When monoclinic La3Al15Zr5O37 (space group Cc, no. 9) (on the lattice of La3Al15Ti5O37) is calculated with LDA (remark: doubtful: the cells may differ in a second way, such as a distortion that only some of them made, so their differences needn't come from the stated change), the computed energy gap is 3.69 eV.
When monoclinic Nb3W7 (space group C2/m, no. 12) is calculated with PBEsol, the near-Fermi-level density of states (DOS, window half-width ≈ 0.2 eV) is 0.442 states/eV per atom.